Simulation summary

Calculations on ZrRuN₂ (space group R-3m, rhombohedral) (-3% uniaxial strain along [11-20]) with optB88-vdW yield a volume of 11 Å³ per atom.
Calculations on GeTiO₄ (space group F-43m, cubic) with r²SCAN yield a volume of 23 Å³ per atom.
With PET-OMat-S (machine-learned potential), we obtain for TaNbCN (space group P-6, hexagonal) (+2% uniaxial strain along [0001]) an energy relative to the unstrained cell of 7.341 meV/atom and a uniaxial stress, positive in tension of 9.930 GPa.
Calculations on wurtzite SiC (started as wurtzite) with r²SCAN yield an energy relative to the P63mc structure of 3.96 meV/atom.